Calculated properties

According to LDA, monoclinic NbBiBr$_8$ (space group C2/m) (remark: doubtful) has an electron effective mass of 0.61 m_e.
At the PBE level, ZnSiN2 (space group P3m1) shows an electron effective mass of 0.23 m_e.
At the PBE level, tetragonal ordered CuGa$_{0.5}$Al$_{0.5}$Se$_2$ (space group I-4) (+3% uniaxial strain along [100]) shows an electron effective mass of 0.08 m_e.
At the PBEsol level, TiSiC2 (space group P63mc) shows an electron effective mass of 0.36 m_e.
According to LDA, Y2Sc4InN7 (space group Cm) (-1.5% uniaxial strain along [100]) has an electron effective mass of 0.34 m_e.
According to PBE+D3(BJ), trigonal WSSe (space group P-3m1) (+2% biaxial strain in the (0001) plane, other dimensions held) (remark: doubtful: the gap is so narrow that the bands may be inverted) has an electron effective mass of 0.49 m_e.
According to r2SCAN, cubic TiAlSnLaO$_6$ (space group F-43m) has an electron effective mass of 1.51 m_e.
At the rev-vdW-DF2 level, tetragonal ordered PbSe$_{0.75}$Te$_{0.25}$ (space group P4mm) shows an electron effective mass of 0.25 m_e.
According to optB86b-vdW, tetragonal HfPbO$_2$S (space group P4/mmm) (at 3 GPa) has an electron effective mass of 0.17 m_e.
According to rev-vdW-DF2, monoclinic Zn$_2$SnMgO$_4$ (space group Cm) has an electron effective mass of 0.24 m_e.
According to PBE+D3(BJ), Sb₂SSeTe (space group R3m, #160) (remark: doubtful) has an electron effective mass of 0.29 m_e.
At the RPBE level, monoclinic ordered Si$_{0.5}$Ge$_{0.5}$O$_2$ (space group P2$_1$) (+3% biaxial strain in the (001) plane) shows an electron effective mass of 0.57 m_e.
According to BLYP, wurtzite SiC (+1.5% shear strain between [1-100] and [0001]) has an electron effective mass of 0.39 m_e. As measured, unstrained SiC (α, wurtzite, P63mc) has an electron mass of 0.6 m_e.
At the GFN1-xTB (tight binding) level, monoclinic ordered WS$_{0.75}$SeTe$_{0.25}$ (space group Cm) (-0.8% uniaxial strain along [010]) (remark: doubtful) shows an electron effective mass of 0.60 m_e.
At the AM05+U level, beta-V$_2$Zn$_2$O$_7$ (space group C2/m) (+3% biaxial strain in the (010) plane) shows an electron effective mass of 1.30 m_e.
According to LDA, tetragonal Zn$_3$SiO$_5$ (space group P4/nmm) (-1% biaxial strain in the (001) plane) has an electron effective mass of 0.28 m_e.
According to r2SCAN, monoclinic Ga$_2$GeSiO$_7$ (space group Cm) has an electron effective mass of 0.35 m_e.
At the r2SCAN level, Hf2Si2SO7 (space group Cm) shows an electron effective mass of 1.59 m_e.
According to r2SCAN, cubic Hf$_3$N$_4$ (space group I-43d) has an electron effective mass of 0.56 m_e.
At the PBE level, hexagonal TiSiO$_4$ (space group P-6m2) (remark: doubtful) shows an electron effective mass of 6.70 m_e.
According to optB88-vdW, monoclinic ordered SnS$_{0.5}$Te$_{0.25}$Se$_{0.25}$ (space group Pm) has an electron effective mass of 0.32 m_e.
At the SCAN level, orthorhombic ordered Sc$_{0.5}$In$_{0.25}$Ga$_{0.25}$N (space group Pmm2) shows an electron effective mass of 0.42 m_e.
At the PBEsol level, trigonal ordered In$_{0.5}$Al$_{0.5}$Sb (space group P3m1) (+2% uniaxial strain along [11-20], other dimensions held) (remark: doubtful: the gap is so narrow that the bands may be inverted) shows an electron effective mass of 0.03 m_e.
At the PBE level, cubic ordered AlSb$_{0.25}$As$_{0.75}$ (space group P-43m) (+1.5% uniaxial strain along [001]) shows an electron effective mass of 0.13 m_e.
At the r2SCAN level, monoclinic InScSi$_2$O$_7$ (space group C2) shows an electron effective mass of 0.55 m_e.
According to PBEsol, calcite-type GaBO$_3$ (space group R-3c) (+3% biaxial strain in the (10-10) plane, other dimensions held) has an electron effective mass of 0.51 m_e.
At the PBEsol+D3 level, trigonal ordered GaSe$_{0.25}$S$_{0.75}$ (space group P3m1) shows an electron effective mass of 0.52 m_e.
According to PBE, BaMgF2Cl2 (space group Cm) has an electron effective mass of 1.05 m_e.
According to PBE, Cs2TeCl3Br3 (space group R3m) (remark: doubtful) has an electron effective mass of 0.52 m_e.
According to PBE, tetragonal AlNaH$_4$ (space group I-4m2) (remark: doubtful) has an electron effective mass of 0.49 m_e.
At the r2SCAN level, GaAlNP (space group Pmc21) shows an electron effective mass of 0.23 m_e.
According to PBEsol, GeSi2O6 (space group C222) (+2.4% biaxial strain in the (100) plane) has an electron effective mass of 0.53 m_e.